| formula | symmetry | system | theory | remark | result |
|---|---|---|---|---|---|
| Ga4AlP4As | Imm2 | +1.6% biaxial strain in the (010) plane, other dimensions held | r2SCAN meta-GGA | - | lowest optical phonon at the zone centre (negative if imaginary) 72.60 cm⁻¹; mean electronic relative permittivity 9.467; long-wavelength refractive index (mean over directions) 3.077 |
| Ti3AlB | Pm-3m | - | DFT (PBEsol) | - | lowest optical phonon at the zone centre (negative if imaginary) 200.1 cm⁻¹ |
| Mg2ZrN2 | P-3m1 | uniaxial ε_[0001] = -3%, ε_⊥ = 0 | PET-OMat-S (machine-learned potential) | - | lowest optical phonon at the zone centre (negative if imaginary) 174.5 cm⁻¹ |
| Hf3Se2 | I4/mmm | - | r2SCAN+rVV10 | - | lowest optical phonon at the zone centre (negative if imaginary) 73.29 cm⁻¹ |
| Mn2CoZn | P4mm | at 2.5 gigapascals | DFT (PBEsol) | doubtful | lowest optical phonon at the zone centre (negative if imaginary) 170.3 cm⁻¹ |
| Mn2Bi | P4/nmm | - | r2SCAN meta-GGA | not the ground state; doubtful | lowest optical phonon at the zone centre (negative if imaginary) 54.95 cm⁻¹ |
| SiH3I | Pmn2_1 | at 3 gigapascals | HSE06+D3 | - | lowest optical phonon at the zone centre (negative if imaginary) 51.32 cm⁻¹ |
| LaCuS2 | P3m1 | +0.75% shear strain between [0001] and [1-100] | r2SCAN meta-GGA | - | lowest optical phonon at the zone centre (negative if imaginary) 50.36 cm⁻¹ |
| HfVSi2O7 | C2 | - | r2SCAN meta-GGA | - | lowest optical phonon at the zone centre (negative if imaginary) 140.0 cm⁻¹ |
| SrNiF6 | R-3m | (11-20) plane strained biaxially by -3% | r2SCAN meta-GGA | - | lowest optical phonon at the zone centre (negative if imaginary) -57.65 cm⁻¹; mean electronic relative permittivity 3.069; long-wavelength refractive index (mean over directions) 1.752 |
| LaPbSbO6 | P312 | (11-20) plane strained biaxially by +1% | DFT (PBEsol) | - | lowest optical phonon at the zone centre (negative if imaginary) 90.11 cm⁻¹; mean electronic relative permittivity 4.515; long-wavelength refractive index (mean over directions) 2.125 |
| InGa2Al2As5 | I-4m2 | -1.5% uniaxial deformation along [110] | DFT (PBEsol) | - | lowest optical phonon at the zone centre (negative if imaginary) 48.37 cm⁻¹ |
| Ti2TaVC2 | Cm | - | PET-OMat-S (machine-learned potential) | - | lowest optical phonon at the zone centre (negative if imaginary) 158.6 cm⁻¹ |
| Li2BaCaSb2 | P-3m1 | - | AM05 | - | lowest optical phonon at the zone centre (negative if imaginary) 69.64 cm⁻¹ |
| La3Ga2 | I4/mmm | +1.5% biaxial strain in the (001) plane | r2SCAN meta-GGA | - | lowest optical phonon at the zone centre (negative if imaginary) 35.37 cm⁻¹ |
| β-trilithium antimonide | - | [110], [001] shear strain component = +2.4% | SevenNet-0 (machine-learned potential) | - | lowest optical phonon at the zone centre (negative if imaginary) 141.0 cm⁻¹ |
| Rb2Ca2SbBi | P4mm | uniaxial ε_[100] = +3%, ε_⊥ = 0 | r2SCAN meta-GGA | - | lowest optical phonon at the zone centre (negative if imaginary) 39.19 cm⁻¹; mean electronic relative permittivity 5.773; long-wavelength refractive index (mean over directions) 2.403 |
| Nb2CuC | R-3m | - | HSE06 hybrid DFT | - | lowest optical phonon at the zone centre (negative if imaginary) 104.9 cm⁻¹ |
| Lu3InS6 | R3 | - | DFT (PBEsol) | - | lowest optical phonon at the zone centre (negative if imaginary) 65.00 cm⁻¹; mean electronic relative permittivity 7.327; long-wavelength refractive index (mean over directions) 2.707; birefringence (extraordinary less ordinary index) -0.016 |
| TiTeSe2S2 | P-1 | +3.6% biaxial strain in (100), no Poisson relaxation | rVV10 | - | lowest optical phonon at the zone centre (negative if imaginary) -121.0 cm⁻¹ |
| Cd2ScPd2 | C2/m | - | DFT (PBEsol) | - | lowest optical phonon at the zone centre (negative if imaginary) 74.40 cm⁻¹ |
| CdHgZn2Te4 | R3m | - | DFT (PBEsol) | - | lowest optical phonon at the zone centre (negative if imaginary) 21.31 cm⁻¹ |
| Na2LiSb | F-43m | - | DFT (PBEsol) | doubtful | lowest optical phonon at the zone centre (negative if imaginary) 114.0 cm⁻¹; mean electronic relative permittivity 9.637; long-wavelength refractive index (mean over directions) 3.104 |
| LaPdCu2 | R3m | - | DFT (PBEsol) | - | lowest optical phonon at the zone centre (negative if imaginary) 73.90 cm⁻¹ |